We ran WC on TiAg2Au (space group Fmmm) (remark: doubtful: it includes the strain energy of another functional's geometry) and found that its excess enthalpy over a mechanical mixture of I4/mmm TiAu₃ and I4/mmm TiAg₃ is -2.722 meV/atom.
When Al₂Ni₄ZrHf (space group P6̄m2, No. 187) is calculated with PET-OMat-S (machine-learned potential), the B_0 is 150 GPa.
We ran DFT-LDA on AlGa₂SbTe₃ (space group Cm, No. 8) and found that its volume is 29.6 Å³/atom.
When Fe₂BaSi₂N (space group I4/mmm, No. 139) is calculated with DFT (PBEsol), the magnetic moment is 0.39 μB per atom.
We ran HSE06 hybrid DFT on Ga₃In₃Sb₂As₂P₂ (space group Cm, No. 8) and found that its computed electronic band gap is 0.59 eV.
When HfSi₃O₈ (space group C2/m, No. 12) is calculated with DFT-LDA, the volume is 8.8 Å³/atom.
We ran MN12-SX on InAlO3 (space group R3m) (at 6 GPa) and found that its computed direct band gap is 3.872 eV.
When Cu₂CoSrO₄ (space group P4/mmm, No. 123) is calculated with HSE06 hybrid DFT, the density of states within about 0.4 eV of the Fermi energy is 0.180 states/eV per atom, the spin polarization around the Fermi energy is 38.29 % and the maximum site-projected spin moment is 2.029 μ_B.